Computed values

crystal  space group  case  theory  remark  ΔHf (EF = E_VBM + Eg/2) [eV]  most stable charge state with the Fermi level at midgap [e]
tetragonal HfO2  P42/nmc, tetragonal  hafnium-site boron, Δμi = 0 for all elements, relative to the elemental phases  rev-vdW-DF2 with HSE06 band edges  not checked against measurements  5.35  -1